Formula; System; Theory; Remark; Result
pair of neutral Se and Xe atoms in vacuum; lowest electronic state found, classical scattering, repulsive part of the potential, vs. center-of-mass energy; scalar-relativistic r2SCAN; not checked against measurements; "momentum-transfer cross section (at 100 eV) 5.35 Å²; momentum-transfer cross section (at 300 eV) 3.28 Å²; momentum-transfer cross section (at 1000 eV) 1.79 Å²; momentum-transfer cross section (at 3000 eV) 0.932 Å²"
pair of neutral Rb and Cs atoms in vacuum; lowest electronic state found, classical scattering, repulsive part of the potential, vs. center-of-mass energy; scalar-relativistic PBE0; not checked against measurements; "momentum-transfer cross section (at 100 eV) 6.21 Å²; momentum-transfer cross section (at 300 eV) 3.63 Å²; momentum-transfer cross section (at 1000 eV) 1.90 Å²; momentum-transfer cross section (at 3000 eV) 0.995 Å²"
pair of neutral Ga and Nb atoms in vacuum; lowest electronic state found, classical scattering, repulsive part of the potential, vs. center-of-mass energy; scalar-relativistic MP2; "not checked against measurements; less sure, as one determinant describes the pair poorly"; "momentum-transfer cross section (at 100 eV) 4.23 Å²; momentum-transfer cross section (at 300 eV) 2.61 Å²; momentum-transfer cross section (at 1000 eV) 1.43 Å²"
pair of neutral He and Ba atoms in vacuum; lowest electronic state found, classical scattering, repulsive part of the potential, vs. center-of-mass energy; scalar-relativistic r2SCAN; not checked against measurements; "momentum-transfer cross section (at 100 eV) 2.04 Å²; momentum-transfer cross section (at 300 eV) 1.01 Å²; momentum-transfer cross section (at 1000 eV) 0.394 Å²; momentum-transfer cross section (at 3000 eV) 0.147 Å²"